First-principles data

C2H12F6N6Ti (C2/m) by GW (G0W0 from r2SCAN) -> calculated smallest direct gap 7.076 eV
ScIn₃C₃ (P6₃/mmc, #194) by HISS -> calculated smallest direct gap 1.640 eV
Pb2Cd2S3Te (Amm2) by SG4 -> calculated smallest direct gap 0.969 eV
Na3VTe4 (I-43m) by r²SCAN -> calculated smallest direct gap 0.340 eV
BaScAgSe₃ (P2₁/m, #11) by r²SCAN -> calculated smallest direct gap 1.041 eV
Ga₂S₃ (I4₁md, #109), [001] axis strained uniaxially by +1% by mTASK -> calculated smallest direct gap 4.296 eV; vs experiment: unstrained Ga2S3 (Cc): band gap 3.2 eV
Be₄Mg₂SeTe₅ (Cm, #8) by PBEsol -> calculated smallest direct gap 2.039 eV
Zn2HgTe3 (P1) by r²SCAN -> calculated smallest direct gap 0.641 eV
YScTaNbO₈ (P2, #3), ε = +3% along [100], all other strain components zero by r2SCAN+rVV10 -> calculated smallest direct gap 4.208 eV
Li2TeBr6 (R-3) by RS-DDH -> calculated smallest direct gap 3.650 eV
MgCd₂SnS₄ (Imm2, #44) by HSE06 -> calculated smallest direct gap 0.691 eV, median energy of the optical transitions 4.877 eV
Ga4Al4Se7S (P3m1), +4.5% biaxial strain in the (0001) plane by HSE06+D3 -> calculated smallest direct gap 0.994 eV, energy relative to the unstrained cell 34.13 meV/atom, mean in-plane stress, positive in tension 4.604 GPa